orthorhombic Al$_2$GaRu$_3$ (Cmmm, No. 65), (010) surface plane, 19.0 Å film by HSE06 hybrid DFT -> calculated electronic band gap 0.00 eV
orthorhombic Au$_2$CsP (Cmcm, No. 63), (010) surface plane, 7.2 Å film by HSE06 hybrid DFT -> calculated electronic band gap 1.69 eV
ZrTe, (110) film, about 10 Å thick, with S for the outermost Te by HSE06 hybrid DFT -> calculated electronic band gap 0.00 eV
cubic Zn$_2$PtCo (Fm-3m, No. 225) by HSE03 -> calculated electronic band gap 0.00 eV
Pd2SeS3 (P21) by DFT (PBEsol) -> calculated electronic band gap 0.00 eV
trigonal WMo$_2$V$_8$Hf (P3m1, No. 156) by r2SCAN meta-GGA -> calculated electronic band gap 0.00 eV
monoclinic Ag$_2$Au$_5$Pd$_2$ (C2/m, No. 12), (001) surface plane, 8.1 Å film by DFT (PBEsol) -> calculated electronic band gap 0.00 eV
tetragonal InIrO$_4$ (I4$_1$md, No. 109) by HSE06 hybrid DFT -> calculated electronic band gap 0.00 eV